First-principles data

When the (113) surface of Ir2GaGe2 in P-4c2 is calculated with r²SCAN, the surface energy γ is 0.78 J m⁻².
When the (100) face of bismuth orthoborate (BiBO<sub>3</sub>) in P2<sub>1</sub>/c is calculated with r²SCAN, the surface energy γ is 0.24 J m⁻².
We ran r²SCAN+rVV10 on the (120) face of vanadium diselenide (VSe<sub>2</sub>) in Pnnm (remark: may be polar) and found that its surface energy γ is 0.81 J m⁻².
We ran r²SCAN on TaIr (101) in P4/mmm and found that its surface energy γ is 2.45 J m⁻².
When BaNd<sub>4</sub>Os<sub>5</sub>Si<sub>15</sub> (121) in I4 is calculated with r²SCAN, the surface energy γ is 1.45 J m⁻².
We ran r²SCAN on the (001) surface of Hf4SbN4Te in P2/m and found that its surface energy γ is 0.84 J m⁻².
We ran r²SCAN on the (001) surface of Ca2CrO4 in Pbam and found that its surface energy γ is 0.70 J m⁻².
We ran r²SCAN+rVV10 on MgInGaS<sub>4</sub> (110) in P4<sub>1</sub>22 and found that its surface energy γ is 0.65 J m⁻².
We ran r²SCAN on Fe<sub>4</sub>B (102) in P-42<sub>1</sub>c and found that its surface energy γ is 2.36 J m⁻².
When La<sub>3</sub>NTe<sub>3</sub> (001) in Pnma is calculated with r²SCAN+rVV10, the surface energy γ is 0.46 J m⁻².
We ran r²SCAN on the (111) surface of Nb3Al2C in P4132 and found that its surface energy γ is 2.49 J m⁻².
When Ca<sub>3</sub>SnTe<sub>4</sub> (110) in Pm-3m is calculated with r²SCAN+rVV10, the surface energy γ is 0.58 J m⁻².
When the (10-1) surface of Lu7RhGe4O20 in P1 is calculated with r²SCAN, the surface energy γ is 1.13 J m⁻².
When Zr<sub>5</sub>In<sub>7</sub>Ga<sub>5</sub>Sn<sub>3</sub> (041) in Cccm is calculated with r²SCAN, the surface energy γ is 1.06 J m⁻².
When the (001) face of (CO<sub>2</sub>)<sub>2</sub>(SO<sub>3</sub>) in C2 is calculated with r²SCAN+rVV10, the surface energy γ is 0.09 J m⁻².
We ran r²SCAN on Co<sub>4</sub>Ge<sub>3</sub>As (210) in Pmn2<sub>1</sub> and found that its surface energy γ is 1.46 J m⁻².
When the (01-12) surface of BaNi2V2O8 in R-3 is calculated with r²SCAN+U, the surface energy γ is 0.73 J m⁻².
We ran r²SCAN+rVV10 on LiPaO<sub>3</sub> (001) in I4<sub>1</sub>/amd and found that its surface energy γ is 0.51 J m⁻².
We ran r²SCAN on Na<sub>3</sub>PtAu<sub>2</sub>Sn<sub>3</sub> (21-30) in P-62m and found that its surface energy γ is 0.64 J m⁻².
When LiBaPd (001) in P4/nmm is calculated with r²SCAN, the surface energy γ is 0.32 J m⁻².
We ran r²SCAN+D4 on BiGeSe<sub>2</sub>I (100) in C2/m and found that its surface energy γ is 0.21 J m⁻².
When the (001) surface of Zr2Ag2Al in P4/mbm is calculated with r²SCAN, the surface energy γ is 1.53 J m⁻².
We ran r²SCAN on Mg<sub>4</sub>W<sub>3</sub>TeO<sub>16</sub> (110) in P2 and found that its surface energy γ is 1.07 J m⁻².
We ran r²SCAN on Sr<sub>2</sub>Al<sub>2</sub>S<sub>5</sub> (010) in C2/c and found that its surface energy γ is 0.41 J m⁻².